DFT results

Q: What does r2SCAN give for antimony on the carbon site in 4H-silicon carbide (substitutional site 2b, coordination number 4 with Si ligands, mean bond length at the site 1.88 Å)?
A: The antimony Bader net charge at a total defect charge of +1 is -1.68 e and the antimony Bader net charge at a total defect charge of 0 is -1.66 e.